Calculated properties

Calculations on ScFeCoP2 in I-4m2 with DFT-r2SCAN yield an unscreened Drude plasma frequency ħω_p of 3.76 eV, a smallest principal value of unscreened ħω_p of 3.23 eV, a lowest volume plasmon energy E_p of 20.17 eV, a solar absorptance α_s (opaque) of 47 %, a VLT (10 nm film) of 27 % and a hyperbolic bandwidth of 0.00 eV.
With DFT-r2SCAN, we obtain for Li2Pr2Ge3 in Cmcm an unscreened Drude plasma frequency ħω_p of 2.00 eV, a smallest principal value of unscreened ħω_p of 1.43 eV, a lowest volume plasmon energy E_p of 14.35 eV, a solar absorptance α_s (opaque) of 52 %, a VLT (10 nm film) of 24 % and a hyperbolic bandwidth of 0.00 eV.
With DFT-r2SCAN, we obtain for Er5Tl3 in P63/mcm an unscreened Drude plasma frequency ħω_p of 1.80 eV, a smallest principal value of unscreened ħω_p of 1.71 eV, a lowest volume plasmon energy E_p of 12.86 eV, a solar absorptance α_s (opaque) of 48 %, a VLT (10 nm film) of 28 % and a hyperbolic bandwidth of 0.00 eV.
Calculations on Ni2RuCu in P4/mmm with DFT-r2SCAN yield an unscreened Drude plasma frequency ħω_p of 5.61 eV, a smallest principal value of unscreened ħω_p of 4.39 eV, a LSPR quality factor −ε′/ε″ (λ = 633 nm) of 0.75, a solar absorptance α_s (opaque) of 25 %, a VLT (10 nm film) of 14 % and a hyperbolic bandwidth of 0.00 eV.
Calculations on AgMnSe2 in P-3m1 with DFT-r2SCAN yield an unscreened Drude plasma frequency ħω_p of 2.86 eV, a smallest principal value of unscreened ħω_p of 2.47 eV, a lowest volume plasmon energy E_p of 17.25 eV, a solar absorptance α_s (opaque) of 58 %, a VLT (10 nm film) of 60 % and a hyperbolic bandwidth of 0.00 eV.
With DFT-r2SCAN, we obtain for ScCu2Ge2 in P4/nmm an unscreened Drude plasma frequency ħω_p of 4.26 eV, a smallest principal value of unscreened ħω_p of 2.33 eV, a lowest volume plasmon energy E_p of 16.19 eV, a LSPR quality factor −ε′/ε″ (λ = 633 nm) of 0.18, a solar absorptance α_s (opaque) of 40 % and a VLT (10 nm film) of 19 %.
With DFT-r2SCAN, we obtain for Ti2AgAu in Pmma an unscreened Drude plasma frequency ħω_p of 3.33 eV, a smallest principal value of unscreened ħω_p of 2.54 eV, a lowest volume plasmon energy E_p of 12.17 eV, a LSPR quality factor −ε′/ε″ (λ = 633 nm) of 0.22, a solar absorptance α_s (opaque) of 42 % and a VLT (10 nm film) of 21 %.
With DFT-r2SCAN, we obtain for Ca4GaSn in C2/c an unscreened Drude plasma frequency ħω_p of 2.24 eV, a smallest principal value of unscreened ħω_p of 0.92 eV, a lowest volume plasmon energy E_p of 11.05 eV, a solar absorptance α_s (opaque) of 50 %, a VLT (10 nm film) of 32 % and a hyperbolic bandwidth of 0.16 eV.
Calculations on Sc2RhIrIn4 in Amm2 with DFT-r2SCAN yield an unscreened Drude plasma frequency ħω_p of 4.12 eV, a smallest principal value of unscreened ħω_p of 4.01 eV, a lowest volume plasmon energy E_p of 12.97 eV, a solar absorptance α_s (opaque) of 45 %, a VLT (10 nm film) of 20 % and a hyperbolic bandwidth of 0.00 eV.
With DFT-r2SCAN, we obtain for Mg2Pt4CuSi3 in P-4m2 an unscreened Drude plasma frequency ħω_p of 4.30 eV, a smallest principal value of unscreened ħω_p of 3.42 eV, a lowest volume plasmon energy E_p of 18.81 eV, a LSPR quality factor −ε′/ε″ (λ = 633 nm) of 0.61, a solar absorptance α_s (opaque) of 35 % and a VLT (10 nm film) of 28 %.
With DFT-r2SCAN, we obtain for Y4PtGa3 in Pmm2 an unscreened Drude plasma frequency ħω_p of 2.59 eV, a smallest principal value of unscreened ħω_p of 1.39 eV, a lowest volume plasmon energy E_p of 13.56 eV, a LSPR quality factor −ε′/ε″ (λ = 633 nm) of 0.16, a solar absorptance α_s (opaque) of 45 % and a VLT (10 nm film) of 36 %.
Calculations on CuZn2 in Cmcm with DFT-r2SCAN yield an unscreened Drude plasma frequency ħω_p of 9.15 eV, a smallest principal value of unscreened ħω_p of 8.86 eV, a lowest volume plasmon energy E_p of 12.29 eV, a LSPR quality factor −ε′/ε″ (λ = 633 nm) of 0.93, a solar absorptance α_s (opaque) of 22 % and a VLT (10 nm film) of 28 %.
With DFT-r2SCAN, we obtain for Ta5Ru6Rh in Immm an unscreened Drude plasma frequency ħω_p of 3.08 eV, a smallest principal value of unscreened ħω_p of 2.59 eV, a lowest volume plasmon energy E_p of 15.33 eV, a solar absorptance α_s (opaque) of 43 %, a VLT (10 nm film) of 12 % and a hyperbolic bandwidth of 0.00 eV.
With DFT-r2SCAN, we obtain for Zr5AgIn4 in P4/mmm an unscreened Drude plasma frequency ħω_p of 3.95 eV, a smallest principal value of unscreened ħω_p of 2.45 eV, a lowest volume plasmon energy E_p of 13.95 eV, a solar absorptance α_s (opaque) of 45 %, a VLT (10 nm film) of 29 % and a hyperbolic bandwidth of 0.00 eV.
Calculations on Li2La2Rh4B in I4/mmm with DFT-r2SCAN yield an unscreened Drude plasma frequency ħω_p of 3.97 eV, a smallest principal value of unscreened ħω_p of 3.44 eV, a lowest volume plasmon energy E_p of 11.18 eV, a solar absorptance α_s (opaque) of 48 %, a VLT (10 nm film) of 23 % and a hyperbolic bandwidth of 0.00 eV.
Calculations on Sc2Mg2PdPt2Zn in P-4m2 with DFT-r2SCAN yield an unscreened Drude plasma frequency ħω_p of 5.56 eV, a lowest volume plasmon energy E_p of 12.44 eV, a LSPR quality factor −ε′/ε″ (λ = 633 nm) of 1.3, a solar absorptance α_s (opaque) of 31 %, a VLT (10 nm film) of 50 % and a hyperbolic bandwidth of 0.00 eV.